Simulation summary

When a 2D sheet of BiInTe3 is calculated with DFT (r2SCAN), the average in-plane Young's modulus of the sheet is 56.96 N/m.

We ran DFT (LDA) on a 2D sheet of C and found that its average in-plane Young's modulus of the sheet is 354.8 N/m.

When a 2D sheet of Sb2Se3 is calculated with PET-OMAD-S (machine-learned potential), the average in-plane Young's modulus of the sheet is 44.50 N/m.

We ran PET-OMAD-S (machine-learned potential) on a sheet of Ga2TeSe and found that its average in-plane Young's modulus of the sheet is 59.54 N/m.

We ran DFT-PBEsol on a 2D sheet of ZrPtSe4 and found that its average in-plane Young's modulus of the sheet is 46.79 N/m.

We ran DFT-PBEsol on a 2D sheet of InS and found that its average in-plane Young's modulus of the sheet is 54.76 N/m.

When a sheet of Ga2SeS is calculated with DFT (r2SCAN), the average in-plane Young's modulus of the sheet is 82.48 N/m.

When a sheet of CaI2 is calculated with PW91, the average in-plane Young's modulus of the sheet is 17.06 N/m.

When a 2D sheet of WMoSe4 is calculated with GFN1-xTB (tight binding), the average in-plane Young's modulus of the sheet is 90.12 N/m.

We ran DFT-PBE on a 2D sheet of MnI2 and found that its average in-plane Young's modulus of the sheet is 26.75 N/m and its maximum atom-resolved spin moment is 4.277 μ_B.

When a sheet of BN is calculated with DFT-PBE, the average in-plane Young's modulus of the sheet is 276.1 N/m.

When a 2D sheet of InGaTe2 is calculated with DFT-PBE, the average in-plane Young's modulus of the sheet is 44.80 N/m.

We ran SevenNet-l3i5 (machine-learned potential) on a 2D sheet of WSeTe and found that its average in-plane Young's modulus of the sheet is 54.99 N/m.

We ran DFT (r2SCAN) on a 2D sheet of W2S3Se and found that its average in-plane Young's modulus of the sheet is 141.6 N/m.

When a 2D sheet of Mo2S3Se is calculated with DFT-PBEsol, the average in-plane Young's modulus of the sheet is 128.0 N/m.

When a 2D sheet of SnSe is calculated with DFT (LDA), the average in-plane Young's modulus of the sheet is 30.51 N/m.

We ran PET-OMAD-S (machine-learned potential) on a 2D sheet of NbS2 and found that its average in-plane Young's modulus of the sheet is 71.86 N/m.

When a sheet of AgSbBr4 is calculated with AM05, the average in-plane Young's modulus of the sheet is 12.43 N/m.

We ran GFN1-xTB (tight binding) on a sheet of PbSe and found that its average in-plane Young's modulus of the sheet is 67.82 N/m.

We ran DFT-PBE on a 2D sheet of MoSeTe and found that its average in-plane Young's modulus of the sheet is 88.28 N/m.

We ran DFT-PBE on a 2D sheet of SnBiSbSe4 and found that its average in-plane Young's modulus of the sheet is 84.30 N/m.

When a sheet of InGaS2 is calculated with PBEsol+D3, the average in-plane Young's modulus of the sheet is 66.38 N/m.

When a sheet of HfNBr is calculated with PET-MAD-S 1.6+D3(BJ) (machine-learned potential), the average in-plane Young's modulus of the sheet is 132.5 N/m.

When a 2D sheet of Pb2SSe is calculated with DFT-PBE, the average in-plane Young's modulus of the sheet is 33.66 N/m.